{"compound": "C32H22Cd2N6O14", "space_group": "P-1, #2", "method": "r2SCAN+rVV10", "nearest neighbours (C–H) [Å]": 1.08, "nearest neighbours (O–N) [Å]": 1.23, "nearest neighbours (C–O) [Å]": 1.25, "nearest neighbours (C–N) [Å]": 1.33, "nearest neighbours (C–C) [Å]": 1.38, "nearest neighbours (Cd–O) [Å]": 2.28}
{"compound": "hilgardite-4M (Ca2B5O9Cl·H2O)", "method": "HSE", "theoretical band gap [eV]": 7.21}
{"compound": "BaMgZnGa", "space_group": "R3m", "method": "r²SCAN", "absorption of a small sphere in water (400 to 700 nm) [μm²/μm³]": 17, "absorption of a small sphere in water (700 to 1350 nm) [μm²/μm³]": 6.9}
{"compound": "CdGeBi2", "space_group": "I-42d, #122", "method": "r2SCAN+rVV10", "resistivity times mean free path along worst axis [×10⁻¹⁶ Ω m²]": 240}
{"compound": "La6Cu2Sn7", "space_group": "C2/m, #12", "method": "r²SCAN", "electrons per atom (filled shells, Sn 5s)": 1.4, "band centre from the Fermi level (filled shells, Sn 5s) [eV]": -7.37, "electrons per atom (filled shells, Sn 5p)": 2.8, "band centre from the Fermi level (filled shells, Sn 5p) [eV]": -2.21}
{"compound": "CoCuSn6", "space_group": "R-3, #148", "method": "r²SCAN", "density [g/cm³]": 7.51}
{"compound": "LaTa4N6", "space_group": "Cmcm, #63", "method": "r²SCAN", "absorption of a small sphere in water (400 to 700 nm) [μm²/μm³]": 20, "absorption of a small sphere in water (700 to 1350 nm) [μm²/μm³]": 3.3}
{"compound": "CaGa4S7", "space_group": "Pmn2_1, #31", "method": "r²SCAN", "electrons per atom (filled shells, Ga 4s)": 1.0, "band centre from the valence band top (filled shells, Ga 4s) [eV]": -7.19, "electrons per atom (filled shells, Ga 4p)": 1.7, "electrons per atom (filled shells, S 3p)": 4.7, "band centre from the valence band top (filled shells, S 3p) [eV]": -1.92}
{"compound": "Rb2IrTe3O12", "space_group": "C2/m, #12", "method": "r²SCAN", "electrons per atom (filled shells, Rb 4p)": 6.0, "band centre from the valence band top (filled shells, Rb 4p) [eV]": -10.08, "electrons per atom (filled shells, Ir 5d)": 6.5, "band centre from the valence band top (filled shells, Ir 5d) [eV]": -3.62, "electrons per atom (filled shells, Te 5s)": 0.7, "band centre from the valence band top (filled shells, Te 5s) [eV]": -11.45}
{"compound": "Sr2MgIr3Sb4", "space_group": "P-4m2, #115", "method": "r²SCAN", "states at the Fermi level [per eV per atom]": 0.47}
{"compound": "Ta3Nb4Ni6", "space_group": "R-3m, #166", "method": "r²SCAN", "unscreened plasma energy of free electrons [eV]": 2.79, "least unscreened plasma energy over polarisations [eV]": 2.62, "lowest plasmon [eV]": 9.24, "plasmonic quality −ε1/ε2 at 633 nm": 0.11, "sunlight absorbed by an opaque piece [%]": 35, "daylight through a 10 nm film [%]": 17}
{"compound": "YTaO4", "space_group": "P21/c", "method": "r²SCAN", "nearest neighbours (Ta–O) [Å]": 1.91, "nearest neighbours (Y–O) [Å]": 2.22}